Simulation summary

Formula & Symmetry & Functional & Bipolar splitting [eV] \\
\hline
β-VTeO$_{4}$ & - & r2SCAN+U & 0.00 \\
CaCu3Sn4O12 & Im-3 & r2SCAN+U+rVV10 & 0.00 \\